First-principles data

Calculations on the neutral V_Ti defect in TiO2-II (Pbcn) (supercell of 24 atoms) with PBE yield a net spin magnetization integrated over the cell of 4 Bohr magnetons and a largest local magnetic moment (spin contribution) of 0.561 Bohr magnetons.
Calculations on a neutral Ga vacancy (site 1 of 5) in Ga5AlAs6 (P3m1) (48-atom cell) with LDA (remark: doubtful: the moment doesn't fit the electron count, so bands are partly filled on this k-mesh) yield a net spin magnetization integrated over the cell of 0.572 Bohr magnetons and a largest local magnetic moment (spin contribution) of 0.137 Bohr magnetons.
With HSE06+D3(BJ)-ATM, we obtain for a neutral In vacancy (next to 1 P and 3 Sb) in In5P2AsSb2 (Cm) (30-atom cell) (remark: doubtful) a net spin magnetization integrated over the cell of 1 Bohr magnetons and a largest local magnetic moment (spin contribution) of 0.185 Bohr magnetons.
With PBE+D3(BJ), we obtain for vanadium substituting for Ti in TiAsCl (P3m1) (1-in-9 doping, with -1% equibiaxial strain parallel to (0001)) (remark: doubtful: the moment doesn't fit the electron count, so bands are partly filled on this k-mesh) a net spin magnetization integrated over the cell of 0.546 Bohr magnetons and a largest local magnetic moment (spin contribution) of 0.391 Bohr magnetons.
Calculations on the neutral V_Ga defect in a sheet of GaSe (with +2% equibiaxial in-plane strain applied to a 36-atom cell) with PBEsol (remark: doubtful) yield a net spin magnetization integrated over the cell of 0.424 Bohr magnetons and a largest local magnetic moment (spin contribution) of 0.009 Bohr magnetons.
With PBEsol, we obtain for the neutral V_Ge defect (site 2 of 2) in HfZrGe2O8 (I-4) (supercell of 24 atoms) a net spin magnetization integrated over the cell of 4 Bohr magnetons and a largest local magnetic moment (spin contribution) of 0.638 Bohr magnetons.
Calculations on the neutral V_Cs defect (12-fold site) in Cs2Tl2Cl3F3 (R3m) (supercell of 30 atoms) with PBE (remark: doubtful: the moment doesn't fit the electron count, so bands are partly filled on this k-mesh) yield a net spin magnetization integrated over the cell of 0.556 Bohr magnetons and a largest local magnetic moment (spin contribution) of 0.077 Bohr magnetons.
Calculations on the N_O defect (site 3 of 3) in MgSiO3 (C2/m) (substituted fraction x = 1/18) with revPBE+D3(BJ) yield a net spin magnetization integrated over the cell of 1 Bohr magnetons and a largest local magnetic moment (spin contribution) of 0.903 Bohr magnetons.